compound & symmetry & case & theory & remark & result \\
\hline
ordered CsI0.5Br0.5 & Fm-3m, No. 225 & - & GGA-PBEsol & - & unit-cell parameter a 8.789 Å; ρ 4.623 g/cm³; average nearest-neighbour interatomic distance 3.806 Å; d_min(I–first shell) 3.806 Å; longest I bond length in the first coordination shell 3.806 Å \\
GeScGaSe4 & I-4m2, No. 119 & - & GGA-PBEsol & - & N(EF) 0.314 states/eV per atom \\
BiAlO3 & R3m, No. 160 & under 2.5 GPa pressure & GGA-PBEsol & - & hole effective mass (harmonic mean over directions) 1.394 m_0 \\
ordered Ga0.25Al0.75N & C2/m, No. 12 & biaxial ε∥ = +2%, (001) plane & GLLB-SC & - & hole effective mass (harmonic mean over directions) 0.552 m_0 \\
Al2GaNP2 & P3m1, No. 156 & under 3 GPa pressure & GGA-PBE & - & volume 17.1 A^3/atom \\
In3AlGa2P6 & P31m & - & B3LYP & - & theoretical band gap Eg 2.17 eV \\
ordered Hf0.5Zr0.5N & P4mm, No. 99 & biaxial ε∥ = -2%, (001) plane & PET-MAD-S 1.6 (machine-learned potential) & - & volume 11.5 A^3/atom \\
KAgAlF5 & Pmmm & +3.38% shear strain between [001] and [100] & GGA-PBE & doubtful & hole effective mass (harmonic mean over directions) 5.023 m_0 \\
SrHfRu4Si4 & C2/m, No. 12 & - & r²SCAN & - & theoretical band gap Eg 0.00 eV \\
ordered Ge0.25Sn0.75O2 & Cmmm, No. 65 & - & HSE06@PBE & - & theoretical band gap Eg 2.30 eV \\
PbSnSeTe & P4/mmm & -3% biaxial strain in the (001) plane & SCAN & - & strain energy Es 25.85 meV per atom; average in-plane stress (tensile positive) -4.783 GPa \\
ordered Ge0.75Si0.25 & R3m, No. 160 & - & GGA-PBE & without LO-TO splitting & highest Γ-point phonon frequency 382 cm^-1 \\